Computed values

orthorhombic holmium palladium germanide Ho$_{3}$Pd$_{2}$Ge$_{3}$ (Cmcm, #63) by DFT (r2SCAN) → formation energy from the elements -1.03 eV per atom
trigonal Li$_{3}$SiTe$_{3}$ (P$\bar{3}$1m, #162) by DFT (r2SCAN) → high-frequency dielectric constant ε$_{∞}$ (r2SCAN) 5.70
(1 1 6) tetragonal yttrium scandium platinum phosphide Y$_{2}$ScPt$_{7}$P$_{3}$ surface (I$\bar{4}$m2, #119) by DFT (r2SCAN) → E$_{vac}$ − E$_{F}$ 4.37 eV
Ti6TaSnO (Pmn21), (101) surface by DFT (r2SCAN) → surface formation energy 1.93 J m⁻²
Rb6PtAu5SnSb3 (Pm) by r2SCAN+rVV10 → magnetic moment per atom 0.00 μB per atom
orthorhombic NaSr$_{2}$Y$_{3}$Ag$_{3}$Te$_{9}$ (Pnma, #62) by DFT (r2SCAN) → calculated density 5.76 g/cm3, formation energy with respect to competing phases 35 meV/atom, E$_{coh}$ 3.84 eV per atom, density of states at the Fermi level 0.25 per eV per atom
SrCaLaCu2ZnSi3 (C2/m) by DFT (r2SCAN) → calculated density 4.63 g/cm3, formation energy with respect to competing phases 21 meV/atom, E$_{coh}$ 3.99 eV per atom, density of states at the Fermi level 0.23 per eV per atom
GaTa4Se9 (P3m1) by r2SCAN+D4 → average volume per atom 29.8 Å³/atom
tetragonal Cs$_{2}$Ru$_{8}$Ir$_{4}$Al$_{7}$Ge$_{3}$Si$_{2}$ (I4/mmm, #139) by r2SCAN+rVV10 → shear modulus 52 GPa, E-modulus 125 GPa
tetragonal barium calcium copper nitride BaCa$_{4}$Cu$_{2}$N$_{4}$ (P4/ncc, #130) by hybrid DFT (HSE06) → magnetic moment per atom 0.00 μB per atom
LaPd5Hg2 (I4/mmm) by DFT (r2SCAN) → average volume per atom 18.2 Å³/atom
(0001) hexagonal intermetallic Ni$_{6}$RuZn surface (P$\bar{6}$m2, #187) by DFT (r2SCAN) → surface formation energy 2.02 J m⁻²
CaY2ZrTe6 (C2/m) by r2SCAN+rVV10 → calculated density 5.34 g/cm3, formation energy with respect to competing phases 41 meV/atom, E$_{coh}$ 4.69 eV per atom
Sc4Nb4F27 (P-1) by DFT (r2SCAN) (remark: the magnetic order is undecided) → site magnetic moment (max.) 0.77 μ_B, saturation magnetisation μ_0M_s 0.02 T, min(E$_{non}$-FM) − E$_{FM}$ -0.7 meV per magnetic atom
trigonal strontium magnesium chloride Sr$_{2}$MgCl$_{6}$ (P$\bar{3}$, #147) by hybrid DFT (HSE06) → theoretical energy gap 6.50 eV
LiAl7As6S2 (P-4m2) by r2SCAN+rVV10 → bulk modulus 68 GPa